First-principles data

Q: What does ωB97X-D3(BJ) give for the reactant complex of the gas-phase abstraction Ru(PhEt)(chd) + F → Ru(cyclo[C(CHCH3)CHCHCHCHCH])(chd) + HF (doublet; PhEt: ethylbenzene, chd: 1,3-cyclohexadiene)?
A: The scissile C–H bond distance is 1.10 Å, the Mayer bond order of the C–H bond broken in the reaction is 0.94, the F–H separation for the bond created by the reaction is 4.17 Å and the fluorine-hydrogen bond order from Mayer analysis for the bond that the reaction forms is 0.00.

Q: What does rev-vdW-DF2 give for CH3CH(CH3)OH adsorbed on Ru(0001) precovered with 1.3 hfac per nm² (1.59 nm² cell, hfac: hexafluoroacetylacetonate)?
A: The q_Bader(ads) is 0.14 e, the ΔΦ_ads is -0.29 eV and the highest-frequency harmonic mode of the adsorbate is 3041 cm-1.

Q: What does LAK on r2SCAN geometries give for a Ga atom (bonded to 4 O; 2.70 Å from the defect) at interstitial H (charge -1; as a hydroxyl; nearest metals Ga at 2.3 Å, Ga at 2.6 Å, Zn at 2.6 Å, Ga at 2.7 Å and In at 2.9 Å) in amorphous multicomponent oxide with In, Ga and Zn cations in a mole ratio of 3:2:1 (remark: such values missed their lab check; a learned potential made the glass; it may ionize in a larger cell; metals trap two of the electrons, and in HSE06 such forms are almost never as stable as charge +1)?
A: The gallium-71 quadrupolar coupling C_Q is 13.7 MHz.

Q: What does hybrid DFT (HSE06) give for interstitial H near the interface of Si2N2O on Si(001) (1.3 Å into the Si from interface 2, bonded to 2 Si at charge +1, bonded to 1 Si at charge -1) (remark: one site in one model; this method missed its lab check)?
A: The ε(+1/-1) − E_VBM, Si is 0.71 eV, the energy from the +1/-1 defect level up to the conduction band minimum of silicon is 0.41 eV, the defect level (+1/-1) above EV of a-Si2N2O is 2.50 eV and the trap depth below the conduction band of amorphous Si2N2O, +1/-1 transition is 2.51 eV.